First-principles data

Formula & Space group & Case & Theory & Density of states within about 0.2 eV of the Fermi energy [states/eV per atom] \\
\hline
Al2NP(11-20) & R-3m & thickness t = 9.4 Å & PBE+D3(BJ) & 0.138 \\
Lu & P63/mmc & (11-20) surface, 8.6 Å film & r2SCAN & 1.768 \\
Ga2Ni3Sb2(001) & C2/m & thickness t = 15.4 Å & LDA & 0.424 \\
NbTaO4 & Cm & sheet, 1 layer & LDA & 0.515 \\